Q: What does DFT-HSE06 give for Au<sub>3</sub>InN<sub>4</sub>Sr<sub>4</sub> (space group I4mm) (remark: doubtful: it includes the strain energy of another functional's geometry)?
A: The excess enthalpy over a mechanical mixture of P4/nmm SrInN and P4/nmm SrAuN is -2.990 meV per atom.

Task: estimate the rMS-RPBEl result for Sr4In3AuN4 (space group I4mm) (remark: doubtful: it includes the strain energy of another functional's geometry).
Answer: excess enthalpy over a mechanical mixture of P4/nmm SrInN and P4/nmm SrAuN -22.53 meV per atom